Calculated properties

At the r2SCAN+rVV10 level, the reaction Ge-O + HCl → Ge-Cl + H-O of one molecule with one Ge-O bond in GeO₂ with an amorphous structure (at a single Ge–O bond (length 1.74 Å) picked for a low-lying product, the Ge attacked having 4 O bonded and the O leaving having 2 Ge, angled 136° to the bond, TS) (remark: a learned potential made the glass; the attacked bond doesn't fully break) shows a Bader charge of the attacked Ge of 2.46 e, a Bader charge of the leaving O of -1.23 e, a Bader charge of the molecule's Cl of -0.55 e and a Bader charge of the transferred H of 0.54 e.
At the r2SCAN+rVV10 level, the reaction Ge-Se + HBr → Ge-Br + H-Se of one molecule with one Ge-Se bond in amorphous GeSe2 (at one 2.5 Å bond picked for a low transition state, with the attacked Ge bonded to 3 Se, and the leaving Se to 2 Ge at an angle of 93° to the bond, in the product) (remark: a learned potential made the glass) shows a Bader charge of the attacked Ge of 0.75 e, a Bader charge of the leaving Se of -0.20 e, a Bader charge of the molecule's Br of -0.51 e and a Bader charge of the transferred H of 0.02 e.
According to r2SCAN+rVV10, the reaction Ge-Ge + H2 → Ge-H + H-Ge of one molecule with one Ge-Ge bond in GeSe with an amorphous structure (at one 2.7 Å bond picked for a low transition state, with the attacked Ge bonded to 3 Se and 1 Ge, and the leaving Ge to 2 Se and 2 Ge at angles of 101°, 113° and 127° to the bond, at the transition state) (remark: a learned potential made the glass; other bonds change too) has a Bader charge of the attacked Ge of 0.70 e, a Bader charge of the leaving Ge of 0.63 e, a Bader charge of the molecule's attacking H of -0.06 e and a Bader charge of the transferred H of 0.00 e.